First-principles data

Q: What does r²SCAN+rVV10 give for intermetallic Ba2TlPb5 (Amm2) (without spin polarization)?
A: The volume is 33 Å³/atom.

Task: estimate the r²SCAN result for MnFe2InO4(OH)4 (P21).
Answer: volume 9 Å³/atom

Task: estimate the r²SCAN+rVV10 result for K4Zn3Sb3 (R3m).
Answer: volume 35 Å³/atom

Q: What does GGA-PBE give for intermetallic Li2Ce2Cu8Al7 (C2/m)?
A: The volume is 16 Å³/atom.

Task: estimate the r²SCAN result for Os2SbAsTe2 (P21).
Answer: volume 21 Å³/atom

Q: What does r²SCAN+rVV10 give for NbSeBr2 (C2/m)?
A: The volume is 28 Å³/atom.

Q: What does r²SCAN give for intermetallic TiIr2Sn2 (P-3m1)?
A: The volume is 19 Å³/atom.

Q: What does GGA-PBE give for Ag2BiO4 (I41/a)?
A: The volume is 14 Å³/atom.